Simulation summary

crystal  symmetry  case  theory  result
Au2BiInSn  P3m1, no. 156  -  PET-MAD-S 1.6 (machine-learned potential)  enthalpy of formation -0.03 eV per atom
Pt3Si3Ti2Zr  P3m1, no. 156  Al on the Si site (site 1 of 3), on 1 of 12 sublattice sites  r2SCAN  energy of substitution 0.63 eV